{"formula": "amorphous In-Ga-Zn oxide (In:Ga:Zn = 2:1:1)", "case": "O atom (neighbours Zn at 1.92 Å (which has 4 O), Zn at 2.08 Å (4 O), In at 2.14 Å (5 O), In at 2.15 Å (5 O); 3.33 Å from the defect) at an O vacancy (charge +2; the missing O was bonded to 3 In and 1 Zn; nearest metals Zn at 2.1 Å, In at 2.2 Å, In at 2.8 Å, In at 2.9 Å and Ga at 3.1 Å)", "xc": "LAK with a full core hole on r2SCAN geometries", "remark": "such values missed their lab check; a learned potential made the glass; includes a lasting rearrangement of the glass", "O K-edge onset energy relative to that of the same atom in the defect-free cell [eV]": 0.13, "O K-edge XAS centroid shift vs. the same atom in the defect-free structure [eV]": -0.05}
{"formula": "Ca/Ti co-doped rocksalt AlN with 4.17% Ca and 4.17% Ti on the cation sites", "case": "relaxed lattice parameters and positions (zero stress), one Al44Ca2Ti2N48 SQS, no configurational averaging", "xc": "DFT (PBEsol)", "remark": "not checked against measurements", "unit-cell parameter a [angstrom]": 4.093}
{"formula": "MoO(NH)Cl* → MoO(NH)* + Cl* on the Mo/N-terminated β-Mo2N(001) surface", "xc": "RPBE//rev-vdW-DF2", "remark": "this method puts whole depositions too far uphill", "ΔE of reaction with adsorbates at infinite separation [eV]": -0.36}
{"formula": "Cl⁻ formation from gas-phase AlCl(SH)⁻ by neutral loss of Al(SH)", "xc": "ωB97M-V//ωB97X-D3(BJ)", "remark": "not checked against measurements", "energy change on dissociation at 0 K [eV]": 1.81}
{"formula": "ordered Ga0.125Al0.875N", "sg": "Cm", "case": "Co incorporated on the Al sublattice, ordered compound, not a random alloy, Wyckoff site 2a, 4 × N at d_avg = 1.90 Å", "xc": "DD-RSH-CAM", "distance between Co and its nearest neighbor N in the +1 charge state [angstrom]": 1.87, "displacement of Co from the lattice site in charge state +1 [angstrom]": 0.12, "distance between Co and its nearest neighbor N in the 0 charge state [angstrom]": 1.93, "displacement of Co from the lattice site in charge state 0 [angstrom]": 0.02, "distance between Co and its nearest neighbor N in the -1 charge state [angstrom]": 2.03, "displacement of Co from the lattice site in charge state -1 [angstrom]": 0.01}
{"formula": "acetic acid adsorbed on dried amorphous SiO2, with strained, exposed Si and 1.4 free OH per nm²", "case": "undissociated, 0.69 molecules/nm²", "xc": "r2SCAN+rVV10", "remark": "this method missed its lab check; one small patch, and a learned potential made the glass; the surface is metastable, as it has a lower form; at best metastable, as a reacted form is lower in r2SCAN+rVV10", "adsorption energy (negative if bound) [eV]": -1.53}
{"formula": "CH3C(CH)(CH3)NH2* → CH3C(C)(CH3)NH2* + H* on Rh(111)", "xc": "rev-vdW-DF2", "transition-state C–H bond length for the bond being broken [angstrom]": 1.53, "ν‡ (magnitude of the imaginary frequency, fixed slab) [1/cm]": 709, "Bader charge on the adsorbate in the transition state (net) [e]": -0.11, "ZPE(TS) − ZPE(reactant state) [eV]": -0.14}
{"formula": "InGaZnO4 in the amorphous state", "case": "mean spectrum of 8 random O atoms, sample 5, generated by quenching, no defect introduced, smeared by 1 eV, energy axis anchored to the peak position measured for ZnO", "xc": "r2SCAN with a full core hole", "remark": "such values missed their lab check; a learned potential made the glass", "E_onset (O K-edge, σ = 0.25 Mb) [eV]": 532.15, "spectral centroid Ec of the oxygen K-edge absorption in the range 528 to 548 eV [eV]": 538.53, "position of the 1st of 2 absorption peaks at the O K edge [eV]": 534.5, "O K-edge XAS peak position (peak 2 of 2) [eV]": 538.1}
{"formula": "amorphous Ga-Zn oxide (Ga:Zn = 5:1)", "case": "Ga atom (bonded to 4 O at 1.82 to 1.85 Å), defect-free, quenched sample 1", "xc": "HSE06 on r2SCAN geometries", "remark": "such values missed their lab check; a learned potential made the glass", "⁷¹Ga NMR quadrupolar coupling parameter C_Q [MHz]": 17.5}
{"formula": "gas-phase dissociative electron attachment e⁻ + InMe(hfac) → In(hfac) + CH3⁻", "case": "hfac: hexafluoroacetylacetonato", "xc": "B2GP-PLYP-D3(BJ)//ωB97X-D3(BJ)", "remark": "not checked against measurements", "thermodynamic threshold (T = 0 K) [eV]": 0.60}
{"formula": "AlIr", "sg": "Pm-3m", "case": "cleavage along the (110) plane", "xc": "DFT (r2SCAN)", "remark": "this method missed its lab check; leaves out plastic flow and lattice trapping", "Griffith K_Ic for the least tough crack-front direction [MPa m^0.5]": 1.16, "mode I critical stress intensity factor from the Griffith criterion, maximized over crack-front directions [MPa m^0.5]": 1.20}
{"formula": "the reaction AlH3(N(CH3)3)* → AlH3* + N(CH3)3* on Ir(111)", "xc": "RPBE//rev-vdW-DF2", "remark": "it probably has a faster way to split; only an estimate, as no saddle converged", "forward activation barrier from the adsorbed reactant [eV]": 1.56, "ETS relative to the gas-phase reactant [eV]": -1.77}
{"formula": "the first intermediate in the aqueous cleavage of the In-N bond of In(OH)2(H2O)-NHIn(OH)2(H2O) (a cluster model of InN) by H3PO4", "case": "3 further explicit waters, etchant at 1 mol/L, a path on which the metal first binds the new group; at this point: with the bond whole and a new group other than water on the metal", "xc": "ωB97M-V/SMD//B3LYP-D4", "Wiberg bond order (WBO) of the indium–nitrogen bond to the leaving group": 0.49, "IAO charge on the central In atom [e]": 1.57, "IAO charge on the leaving N [e]": -1.00}
{"formula": "one Cl atom on free-standing graphene with a six-atom hole (one ring) whose 6 rim atoms are replaced by N", "case": "at the transition state for passing through", "xc": "rev-vdW-DF2 on r2SCAN+rVV10 geometries", "total spin moment Ms [μB]": 1.5}
{"formula": "AlB2-type ScB2", "xc": "DFT (r2SCAN)", "remark": "not checked against measurements", "electron-phonon mass enhancement parameter λ": 0.318, "transport e-ph coupling strength in the a direction, λtr,a": 0.366, "transport electron-phonon coupling strength λtr for current along c": 0.363, "logarithmic average phonon frequency ω_log [meV]": 53.5}
{"formula": "bare monoclinic HfO2(-111)", "case": "ordered monolayer of the carboxylic acid C19H38O2 (R-COOH → RCOO* + H*, R = octadecyl, H* on a surface anion)", "xc": "BEEF-vdW on rev-vdW-DF2 geometries", "remark": "not checked against measurements; a small difference, which magnifies errors", "reaction energy per additional molecule as coverage goes from 2.29 to 4.58 nm⁻² (negative if favourable) [eV]": -1.9}
{"formula": "amorphous InGaZnO_x (In/Ga/Zn molar ratio 1/3/2)", "case": "O atom (bonded to 1 In, 1 Ga and 2 Zn at 1.86 to 2.25 Å), pristine, quenched model 1", "xc": "LAK on r2SCAN geometries", "remark": "such values missed their lab check; a learned potential made the glass", "¹⁷O QCC (C_Q) [MHz]": 2.58}
{"formula": "amorphous In-Ga mixed oxide with a molar In-to-Ga ratio of 3:1", "case": "In atom (bonded to 6 O; 3.88 Å from the defect) at an O vacancy (charge 0; the missing O was bonded to 1 In and 2 Ga; nearest metals Ga at 2.0 Å, In at 2.0 Å, Ga at 2.7 Å, Ga at 3.2 Å and In at 3.5 Å)", "xc": "DFT (r2SCAN)", "remark": "such values missed their lab check, which had only other elements; a learned potential made the glass; the sign means little, as η is near 1", "C_Q(¹¹⁵In) [MHz]": -183, "electric field gradient asymmetry parameter": 0.90}
{"formula": "reaction Si2H6* → 2 SiH3* on Si-terminated ZrSi2(021) (axes c < a < b)", "xc": "rev-vdW-DF2", "remark": "this method missed its lab check; DFT didn't follow the whole path", "ETS relative to the gas-phase reactant [eV]": -0.42}
{"formula": "pyridine adsorbed on Si(111), with one Cl on each top Si atom", "case": "undissociated, 0.87 molecules/nm²", "xc": "ωB97M-V//r2SCAN+rVV10", "remark": "not checked against measurements", "adsorption energy (negative if bound) [eV]": -0.36}
{"formula": "amorphous In-Ga-Zn oxide (In:Ga:Zn = 2:1:2)", "case": "O atom (neighbours Ga at 1.84 Å (which has 4 O), Zn at 2.09 Å (4 O), In at 2.23 Å (6 O), In at 2.30 Å (6 O)), defect-free, quenched sample 4, 1 eV broadening, energy scale calibrated to ZnO's measured peak", "xc": "r2SCAN with half a core hole", "remark": "such values missed their lab check; a learned potential made the glass", "E_onset (O K-edge, σ = 0.25 Mb) [eV]": 531.86, "spectral centroid Ec of the oxygen K-edge absorption in the range 528 to 548 eV [eV]": 538.89, "position of the 1st of 4 absorption peaks at the O K edge [eV]": 534.4, "O K-edge XAS peak position (peak 2 of 4) [eV]": 537.7, "O K-edge XANES peak position (peak 3 of 4) [eV]": 541.1, "X-ray absorption peak energy Ep (O K edge, 4th of 4 peaks) [eV]": 545.7}
{"formula": "bixbyite In2O3", "sg": "Ia-3", "case": "Mg incorporated on the In sublattice, charge +1, spin 1, on the In site with 6 O at a mean 2.19 Å, about C1 symmetry, nucleus: In with 5 O at 2.09 to 2.20 Å, 3.7 Å from the atom with the most spin", "xc": "PBEsol on HSE06 geometries", "remark": "a lower, rearranged state exists", "indium-115 quadrupole coupling constant eQV_zz/h [MHz]": -111, "spin-up minus spin-down electron count in the atom's Voronoi cell [electrons]": 0.000}
{"formula": "amorphous InGaZnO_x (In/Ga/Zn molar ratio 1/2/1)", "case": "Zn atom (neighbours O at 1.89, 1.92, 1.99 and 2.15 Å; nearest metal In at 2.92 Å; 4.43 Å from the defect) at interstitial H (charge 0; as H on metal; nearest metals Zn at 1.7 Å, Ga at 2.5 Å, Ga at 2.8 Å, Ga at 2.9 Å and In at 2.9 Å)", "xc": "HSE06 on r2SCAN geometries", "remark": "a learned potential made the glass; the isotropic part lacks core polarization; this form is never the stable one in HSE06", "isotropic part of the ⁶⁷Zn hyperfine interaction [MHz]": -4.2, "principal ⁶⁷Zn HFCC (smallest in magnitude) [MHz]": -2.9, "⁶⁷Zn HFC tensor principal value of intermediate magnitude [MHz]": -4.7, "principal value of A(⁶⁷Zn) with the largest magnitude [MHz]": -5.1}
{"formula": "Al-doped tetragonal (P42/nmc) Hf0.5Zr0.5O2 with Al on 6.25% of cation sites and compensating vacancies on 1.56% of O sites", "case": "relaxed lattice parameters and positions (zero stress), one Hf15Zr15Al2O63 SQS, no configurational averaging", "xc": "r2SCAN+rVV10", "average Bader charge of Al [e]": 2.59, "average Bader charge of Hf [e]": 2.73, "average Bader charge of Zr [e]": 2.70, "average Bader charge of O [e]": -1.37}